crystal	symmetry	system	functional	remark	surface energy per unit area [J m-2]
InLa6Zn (100) surface	I4/mmm	slab thickness = 5.3 Å	r2SCAN	-	0.71
GaIr2Ti (100) surface	I4/mmm	slab thickness = 6.1 Å	HSE06	doubtful: it includes the strain energy of another functional's geometry	2.84
Al5Ni2Ti (100) surface	I4/mmm	slab thickness = 9.8 Å	MEAM (force field)	-	1.48
YbPdPb	P-62m	(10-10) surface, 20.3 Å film	PBEsol	-	1.04
SiZr2 (001) surface	I4/mmm	slab thickness = 7.6 Å	PET-MAD-S 1.6 (machine-learned potential)	-	1.84
Au3MgPd3 (10-10) surface	P63/m	slab thickness = 12.8 Å	HSE06	doubtful: it includes the strain energy of another functional's geometry	1.17
Al2NiTi (110) surface	P4/mmm	slab thickness = 6.0 Å	LDA	doubtful: it includes the strain energy of another functional's geometry	2.04
Ir8Al	I4/mmm	(001) surface, 5.8 Å film	PBEsol	-	3.07
HfAu2Al	P63/mmc	(10-10) surface, 3.8 Å film	HSE06	doubtful: it includes the strain energy of another functional's geometry	1.81
CaCuGaLa (110) surface	F-43m	slab thickness = 7.7 Å	PET-MAD-S 1.6 (machine-learned potential)	-	0.80
AsPtSb (001) surface	P21/c	slab thickness = 12.5 Å	TM	doubtful: it includes the strain energy of another functional's geometry	0.95
La3BiSe2	P-3m1	(10-10) surface, 7.6 Å film	HSE06	doubtful: it includes the strain energy of another functional's geometry	0.94
AsBa2GaPt6 (11-20) surface	R-3m	slab thickness = 10.0 Å	PET-OMat-S (machine-learned potential)	-	0.78
CoNi2Si5V (010) surface	Imm2	slab thickness = 3.8 Å	LDA	doubtful: it includes the strain energy of another functional's geometry	1.96
Al5NiPt2Ru2 (110) surface	P4/mmm	slab thickness = 4.3 Å	PBEsol	-	1.99
F4NaV (001) surface	P21/c	slab thickness = 7.3 Å	r2SCAN	-	0.60
Ag5Pd (010) surface	Cmmm	slab thickness = 12.0 Å	EAM (force field)	-	0.93
Sc2Se3 (010) surface	P21/m	slab thickness = 9.5 Å	LDA	doubtful: it includes the strain energy of another functional's geometry	0.84
Cu2Pd3W (110) surface	P4/mmm	slab thickness = 7.8 Å	r2SCAN	-	2.04
F3InMn (100) surface	Ama2	slab thickness = 6.1 Å	PBEsol	not the ground state	0.18
Sr2Ca2SbBiO	I4mm	(100) surface, 4.8 Å film	r2SCAN	-	0.79
FTl (010) surface	Pmmn	slab thickness = 17.8 Å	PBEsol	-	0.18
AgAl6CuNi2 (11-20) surface	P3m1	slab thickness = 8.2 Å	mBEEF	doubtful: it includes the strain energy of another functional's geometry	1.35
WIr2Ga	P4/mmm	(110) surface, 4.0 Å film	r²SCAN+SOC	doubtful: it includes the strain energy of another functional's geometry	2.61